We ran RPBE on the Mg impurity in a Σ5(001) twist boundary of FCC Rh (number of solute atoms per unit GB area = 1.38 nm⁻²) (remark: the same calculation in r2SCAN missed its lab check) and found that its segregation energy at the most favorable segregation site, referenced to the lowest-energy bulk Rh site (negative means segregation is favorable) is -0.44 eV.